* La3CuAu (space group Cmcm): DFT-r2SCAN number of electrons in occupied 5d states per Au atom 9.5, normalized first moment of the occupied Au 5d projected density of states about E_F -4.98 eV
* NaLi2TlCl6 (space group R3): r2SCAN shifted to the HSE06 gap direct optical absorption onset E_onset at 1 μm⁻¹ 3.60 eV, theoretical absorption onset relative to the band gap 0.05 eV, direct optical absorption onset E_onset at 10 μm⁻¹ 3.83 eV, direct-transition absorption coefficient α(589 nm) 0.00 per μm, ideal solar cell efficiency for a 0.5 μm thick absorber with direct absorption only 0.9 %
* AuInS2 (space group P21): r2SCAN+rVV10 shifted to the HSE06 gap a-axis refractive index at 589 nm 2.67, RI (λ = 589 nm, ⊥ ab plane) 2.82, index of refraction along b at a wavelength of 589 nm 2.89
* CoSeCl (space group P21/m): r2SCAN+rVV10 V/N 19 A^3/atom